Formula, Symmetry, System, Theory, EA [eV]
In2PSb, R3m, "(11-20) surface, 8.9 Å film", PBEsol, 3.77